Simulation summary

formula & space group & case & theory & result \\
\hline
NdRuGe & P4/nmm & Mössbauer signal from 99Ru nuclei & r²SCAN & isomer shift against Ru metal (Ru) -0.40 mm/s; quadrupole coupling (Ru) 0.26 mm/s; field gradient Vzz (Ru) 3.35 ×10²¹ V/m²; field gradient's asymmetry (Ru) 0.00 \\
NiHfTeO6 & P-31c & - & r2SCAN+U & electrons per atom (filled shells, Te 5p) 1.2; band centre from the valence band top (filled shells, Te 5p) -5.50 eV; electrons per atom (filled shells, O 2p) 5.0; band centre from the valence band top (filled shells, O 2p) -2.51 eV \\
Mg2ScMoO6 & P1 & - & r2SCAN+U & shear modulus 84.6 GPa; Young's modulus 217 GPa; Poisson ratio 0.29; density 4.36 g/cm³; hydrostatic bulk modulus 169 GPa; universal anisotropy index 0.07 \\
Y3NiAg2In3 & P-62m & - & r²SCAN & nearest neighbours (Ni–In) 2.71 Å; nearest neighbours (Ag–In) 2.95 Å; nearest neighbours (Y–Ag) 3.05 Å \\
La4Cu2O & I4/mmm & - & r²SCAN & absorption of a small sphere in water (400 to 700 nm) 23 μm²/μm³; absorption of a small sphere in water (700 to 1350 nm) 6.4 μm²/μm³ \\
YCuPH & P4/nmm & - & r²SCAN & sunlight absorbed by an opaque piece 56 %; daylight through a 10 nm film 29 %; width of hyperbolic range 0.00 eV; mean interband ε2 from 800 to 2500 nm 8.6 \\
Y2Ir5B4 & Fmmm & - & r²SCAN & elastic constant (C44) 94.5 GPa; elastic constant (C55) 116 GPa; elastic constant (C66) 116 GPa \\
Li4Pd3 & I4/mmm & - & r²SCAN & interband ε2 (3 eV) 7.6; interband ε2 (5 eV) 3.2 \\